At the B2GP-PLYP-D3(BJ)//ωB97X-D3(BJ) level, the gas-phase dissociative ionization e⁻ + GaH2(NEt2) → GaH2⁺ + NEt2 + 2 e⁻ (remark: not checked against measurements) shows a thermodynamic energy threshold E<sub>thr</sub> at 0 K of 10.44 eV.

At the transition-state theory on RPBE//r²SCAN+rVV10 level, the reaction SiCl2(g) → SiCl2* (addition to dangling bonds; the Si atom bridges the two sites) at the two atoms of one dimer (bare Si and bare Si) on otherwise H-covered Si(001)-2×1 (2.36 nm² cell) (remark: r2SCAN+rVV10 missed its lab check on barriers; a lower path may exist) shows a log₁₀ of the first-order rate constant for reaction from the adsorbed state, in s⁻¹, at 400 °C of 6.8, a log₁₀ of the first-order rate constant for reaction from the adsorbed state, in s⁻¹, at 600 °C of 8.1, a log₁₀ of the first-order rate constant for reaction from the adsorbed state, in s⁻¹, at 800 °C of 8.9 and a log₁₀ of the first-order rate constant for reaction from the adsorbed state, in s⁻¹, at 1000 °C of 9.4.

According to harmonic transition-state theory on optB88-vdW//rev-vdW-DF2, the dissociation of adsorbed BN into adsorbed B and N on Si-terminated tetragonal MoSi<sub>2</sub>(112) (remark: the same calculation in rev-vdW-DF2 missed its lab check on barriers; the surface itself rearranges) has a log10(k<sub>f</sub>/s⁻¹) at 200 °C of -0.7, a log10(k<sub>f</sub>/s⁻¹) at 300 °C of 1.7 and a log10(k<sub>f</sub>/s⁻¹) at 400 °C of 3.4.

At the rev-vdW-DF2 level, V3Al (space group Pm-3n) (remark: not checked against measurements; has imaginary modes) shows a Gibbs formation energy at 200 °C, harmonic phonons of -0.133 eV per atom, a Gibbs formation energy at 300 °C, harmonic phonons of -0.134 eV per atom and a Gibbs formation energy at 400 °C, harmonic phonons of -0.136 eV per atom.

According to DFT (PBEsol), the band of the C-C stretch of CH3 bonded to C (mixed with the wag of CH2 bonded to C and Si; one mode per cell) at the reacting site after the step O-H* + Si(nPr)Cl3 → O-Si(nPr)Cl2* + HCl on α-cristobalite SiO2(101) with 4.9 single silanols per nm² (1.6 nm² cell) (remark: the product may have lower forms) has an average length of the bonds undergoing the stretching vibration of 1.521 Å.

According to r2SCAN meta-GGA, an O atom (bonded to 2 In and 2 Zn; 2.49 Å from the defect) at an O vacancy holding two H (charge 0; as two H on metals; the missing O was bonded to 4 In; nearest metals In at 2.3 Å, In at 2.6 Å, In at 2.6 Å, In at 2.8 Å and Zn at 3.0 Å) in amorphous In-Zn oxide (In:Zn = 1:2) (remark: such values missed their lab check; a learned potential made the glass) has a ¹⁷O QCC (C_Q) of 2.87 MHz and an EFG asymmetry parameter η of 0.09.

According to LAK on r²SCAN geometries, an O atom (bonded to 2 Ga and 2 Zn; to 1 Ga and 2 Zn without the defect; 3.00 Å from the defect) at interstitial H (charge -1; as a hydroxyl; nearest metals Zn at 2.3 Å, Ga at 2.5 Å, Zn at 2.8 Å, Ga at 2.9 Å and Ga at 3.2 Å) in InGaZnO<sub>4</sub> in the amorphous phase (remark: such values missed their lab check; a learned potential made the glass; it may ionize in a larger cell; metals trap two of the electrons, and in HSE06 such forms are almost never as stable as charge +1; includes a lasting rearrangement of the glass) has a ¹⁷O QCC (C_Q) of -1.95 MHz.

According to r²SCAN+rVV10//rev-vdW-DF2, the reaction H2* → 2 H* on Al/Sc-terminated Al3Sc(111) precovered with 13.8 N per nm² (1.16 nm² cell) (remark: not checked against measurements; the surface itself rearranges; the layer rearranges into a lower form than its reference; the layer is metastable) has an energy of reaction with all species adsorbed separately of -1.91 eV.

According to r²SCAN+rVV10, polar orthorhombic ZrO<sub>2</sub> (space group 29) with cation-site Gd at 6.25% and compensating O vacancies on 1.56% of the O sublattice (clamped to the polar phase's (001) plane at +3% biaxial strain, in its own lowest orientation, one quasi-random Zr30Gd2O63 cell) (remark: not checked against measurements) has a ΔE vs. polar Pca21 film of -24.0 meV per formula unit.

At the r²SCAN-D4//ωB97X-D3(BJ) level, the gas-phase ion-pair formation e⁻ + Hhfac → CF3C(O)CHC(CF2)OH⁺ + F⁻ + e⁻ (parent molecule: hexafluoroacetylacetone (enol)) (remark: not checked against measurements) shows a thermodynamic energy threshold E<sub>thr</sub> at 0 K of 9.95 eV.

According to r²SCAN+rVV10, the reaction Ru(tmm)(CO)3 → Ru(tmm)(CO)2* + CO* (Ru(tmm)(CO)3 = tricarbonyl(trimethylenemethane)ruthenium) at a full inhibitor layer of benzaldehyde (bound by benzaldehyde → C7H5O* + ½ H2; 2.5 per nm²) on Ru(0001) (clean surface) (1.57 nm² cell) (remark: not checked against measurements; from a constrained structure, not a true saddle; other bonds change too; the inhibitors move aside, over an unknown barrier; the top may be a constrained point on the way into the layer) has a saddle-point energy relative to the isolated reactants of 1.72 eV and a ΔE<sub>TS</sub> = E<sub>TS</sub>(with inhibitor) − E<sub>TS</sub>(without inhibitor), best site on each surface of 5.66 eV.

At the r²SCAN+rVV10//rev-vdW-DF2 level, H2 adsorbed on Mo(321) precovered with 10.8 F per nm² (1.11 nm² cell) (remark: a rough estimate, and no saddle) shows an E<sub>barrier</sub> for adlayer penetration, from the gas phase of 0.34 eV.

According to r²SCAN+rVV10, antipolar orthorhombic (Pbca) Hf0.5Zr0.5O2 with Gd on 6.25% of the cation sites, Ce on 3.12% of the cation sites and compensating vacancies on 1.56% of the O sites (stress-free, one quasi-random Zr15Hf14Gd2CeO63 cell) (remark: not checked against measurements; 4f levels left out) has a computed energy gap (counting any defect levels) of 2.11 eV.

At the DFT (PBEsol) level, Al-W divacancy in Al5W (space group P6322) (remark: the same calculation in r2SCAN missed its lab check on diffusion in compounds) shows an effective E<sub>f</sub> of the defect in stoichiometric material at 300 °C of 3.22 eV.

According to RPBE//r²SCAN+rVV10, the reaction Ga* + 3 F* → Ga vacancy + GaF3(g) at a top Ga atom (originally bonded to 3 F and 2 O) on F-terminated β-Ga<sub>2</sub>O<sub>3</sub>(010) (11.6 F/nm²) (1.37 nm² cell) (remark: not checked against measurements; the surface is metastable, as it has a lower form) has an energy change on desorption of the etch product of 2.21 eV.

According to r²SCAN+rVV10, the ligand transfer F* + BCl3 → Cl* + BFCl2, which hands Cl to a top Al atom (originally bonded to 6 F) on α-AlF3(01-12) at its sixfold site (1.92 nm² cell) has a r(Cl–Al) for the newly formed bond, product of 2.14 Å.

According to r²SCAN + Boltzmann transport with electron-phonon scattering, Cu2ScAl (space group Fm-3m) (remark: this method missed its lab check) has a resistivity due to electron-phonon scattering at 295 K of 13.3 micro-ohm cm and a carrier mean free path of the electrons at 295 K, as the ρλ product over the electron-phonon resistivity of 9.34 nm.

According to DFT-LDA, YScO<sub>3</sub> with the perovskite structure (stress-free, space group Pnma, pseudocubic axes a ≤ b ≤ c) (remark: the same calculation in PBEsol on the r2SCAN+rVV10 structure missed its lab check) has an aa component of the electronic dielectric tensor of 4.87, a high-frequency dielectric constant along b of 4.87 and an optical dielectric constant along the c axis of 4.60.

According to HSE06 hybrid DFT, H interstitial in 2:3:1 (In:Ga:Zn) amorphous In-Ga-Zn oxide (mean over 3 sites with 1 Ga around the site, Fermi level at the conduction band minimum, against ½H2) (remark: a learned potential made the glass; not checked against measurements) has a formation energy in charge state -1 (hydride configurations only for charge -1) of 1.23 eV.

At the ωB97M-V//r²SCAN+rVV10 level, CH<sub>2</sub>F<sub>2</sub> precursor or reactant on a fluorinated α-Al<sub>2</sub>O<sub>3</sub>(0001) surface with 15.3 bridging fluorine atoms per nm² (coverage 0.73 per nm², intact) (remark: not checked against measurements) shows an adsorption energy E<sub>ads</sub> (negative = exothermic) of -0.20 eV.

At the r2SCAN meta-GGA level, Ir<sub>i</sub> in monoclinic hafnium oxide (space group P2<sub>1</sub>/c, monoclinic) (net spin 1 μB at charge 0 and 0 μB at charge -1, in a metastable form at charge -1) (remark: one charge is never the lowest (negative U); the host also self-traps holes; such values missed their lab check) shows a luminescence band width at 0 K for capture of a hole by the defect with charge -1 of 0.49 eV.

According to HSE06 hybrid DFT, substitutional defect P_Se in an unsupported 1T-HfSe<sub>2</sub> sheet one monolayer thick (remark: depends on the cell's size; a lower bound, as the guest's own compounds aren't counted; not checked against measurements) has an E<sub>form</sub> (neutral), Hf-rich, P from black P of 0.13 eV and an E<sub>form</sub> (neutral), Se-rich, P from black P of 2.45 eV.

According to PBEsol + transition-state theory with r²SCAN vibrations, the Lu vacancy on Lu-terminated CrB-type LuSi(010) (ideal cut, lowest-energy termination) (remark: the same calculation in r2SCAN missed its lab check on pure metals' adatoms; uses lower magnetic states in which it wasn't relaxed; this ideal face wouldn't be stable in equilibrium) has a log₁₀(D<sub>⊥</sub> / cm² s⁻¹) of the defect at 300 °C, perpendicular to [001] of -28.4, a decimal logarithm of the thickness-weighted surface mass diffusivity δD in cm³/s at 100 °C, across [001], in the stoichiometric crystal of -58.1, a decimal logarithm of the thickness-weighted surface mass diffusivity δD in cm³/s at 300 °C, across [001], in the stoichiometric crystal of -41.1 and a decimal logarithm of the thickness-weighted surface mass diffusivity δD in cm³/s at 400 °C, across [001], in the stoichiometric crystal of -36.4.

According to HSE06 on r²SCAN+rVV10 geometries, a free-standing (100) film of 8 cation layers cut from tetragonal (P42/nmc) Hf0.5Zr0.5O2 (indexed on a 3.6 × 3.6 × 5.2 Å cell, Hf and Zr in alternate planes, at +3% biaxial strain, bare) (remark: not checked against measurements; it may have no barrier to the lower form; only metastable) has an E<sub>surf</sub> (mean of both faces, relative to the equally strained crystal) of 1.58 J m⁻², a ΔE vs. unstrained bulk m-phase (P21/c) of 640.8 meV per cation and an absolute difference in E<sub>vac</sub> between the top and bottom surfaces of 0.00 eV.

At the DD-r²SCAN level, Fe<sub>Si</sub> in β-silicon nitride (net spin 5 μB at charge -1 and 4 μB at charge -2) shows a total mass-weighted distortion ΔQ (-1/-2) of 0.74 amu^½ Å and a max. atomic displacement, -1/-2 of 0.07 Å.

At the DD-r²SCAN level, the B<sub>Ge</sub>–V<sub>Si</sub> pair in zinc blende SiGe (space group F-43m, cubic) (an ordered alloy, net spin 1 μB at charge 0 and 2 μB at charge -1) (remark: the spin is unsure) shows a total mass-weighted distortion ΔQ (0/-1) of 3.04 amu^½ Å and a max. atomic displacement, 0/-1 of 0.19 Å.

At the r²SCAN+rVV10 level, SiH<sub>2</sub> adsorbate on a bare m-ZrO<sub>2</sub>(-111) slab (coverage 0.75 per nm², intact) (remark: not checked against measurements; a bond of the surface opens) shows an adsorption energy E<sub>ads</sub> (negative = exothermic) of -2.26 eV.

At the PBEsol on r²SCAN+rVV10 geometries level, Hf-substituted perovskite SrTiO<sub>3</sub> (1 Hf on Ti sites per 4 formula units) ((111) film at 0% biaxial strain, space group P1, pseudocubic axes a ≤ b ≤ c) (remark: not checked against measurements; for one orientation of the dopants) shows a mean Born effective charge Z*<sub>aa</sub> of Sr of 2.51 e, an average Sr Born charge Z* parallel to b of 2.51 e, a ⟨Z*<sub>cc</sub>⟩ of Sr of 2.60 e, a mean Born effective charge Z*<sub>aa</sub> of Hf of 6.38 e, an average Hf Born charge Z* parallel to b of 6.40 e and a ⟨Z*<sub>cc</sub>⟩ of Hf of 6.50 e.

According to r²SCAN+rVV10, antipolar orthorhombic Pbca HfO<sub>2</sub> with cation fractions of 6.25% indium and 6.25% niobium (stress-free, one quasi-random Hf28In2Nb2O64 cell) has an effective coordination of In atoms of 6.8, a d<sub>mean</sub>(In), bond length of 2.202 Å, an effective coordination of Hf atoms of 6.8, a d<sub>mean</sub>(Hf), bond length of 2.133 Å, an effective coordination of Nb atoms of 6.7 and a d<sub>mean</sub>(Nb), bond length of 2.052 Å.

According to r2SCAN meta-GGA, the polar Pca2₁ phase of Hf<sub>0.5</sub>Zr<sub>0.5</sub>O<sub>2</sub> with 6.25 cat.% Ce ((111) film at -1% biaxial strain, one quasi-random Hf15Zr15Ce2O64 cell, uniform polarization reversal with the polar and spacer layers swapping roles) (remark: not checked against measurements) has an energy difference between the reversed and initial states at fixed dopant positions of -0.7 meV per formula unit and a ferroelectric polarization P<sub>s</sub> along c, half of the total reversal 2P_s of 50.8 μC/cm2.

At the r²SCAN + spin-orbit coupling + Boltzmann transport with a constant relaxation time level, La<sub>2</sub>MgNi<sub>2</sub> intermetallic (space group P4/mbm, tetragonal) (r2SCAN structure) (remark: the same calculation in r2SCAN missed its lab check on Hall coefficients for a constant mean free path) shows an initial slope dρ_H/dB of the ordinary Hall resistivity for B ∥ a at 295 K (negative if electron-like) of -1.10 ×10⁻¹⁰ m³/C, a low-field ordinary R<sub>H</sub> (295 K, H ∥ c) of -0.007 ×10⁻¹⁰ m³/C and an orientationally averaged weak-field ordinary Hall coefficient at 295 K of -0.736 ×10⁻¹⁰ m³/C.

At the HSE06 on r²SCAN+rVV10 geometries level, a periodic anatase TiO<sub>2</sub>/GeO<sub>2</sub> (001) heterostructure (2 and 2 cation planes in turn, stress-free) (remark: not checked against measurements) shows an energy relative to 0.5 anatase TiO2 + 0.5 rutile GeO2 of 137.5 meV per formula unit.